We ran LDA on LaAlSi (P6̄m2, No. 187) (constrained to the LaAlGe lattice) and found that its lowest ω_opt(Γ) (< 0 if imaginary) is 100.5 1/cm. We ran r2SCAN on CoPt₄Ni (P4/mmm, No. 123) (uniaxial strain ε = +1.5% along [100]) and found that its lowest ω_opt(Γ) (< 0 if imaginary) is 59.77 1/cm.